Calculated properties

GaN, Mn–Sc defect pair (Mn_Ga–Sc_Ga), charge -1, spin 5/2, about Cs symmetry, nucleus: Ga with 4 N at 1.90 to 1.96 Å, 3.18 Å from the atom with the most spin, mean of 2 alike by PBEsol on HSE06 geometries => quadrupole coupling eQVzz/h of ⁶⁹Ga -11.9 MHz, net spin on the atom (in its Voronoi cell) 0.015 electrons
β-Ga2O3 (C2/m), Li–H defect pair (Li_Ga–H_i), charge 0, spin 1/2, on the Ga site with 4 O at a mean 1.84 Å, about C1 symmetry, nucleus: Ga with 4 O at 1.83 to 1.86 Å, 3.28 Å from the atom with the most spin by HSE (remark: the sign means little, as η is near 1) => quadrupole coupling eQVzz/h of ⁶⁹Ga 15.9 MHz, field-gradient asymmetry η 0.91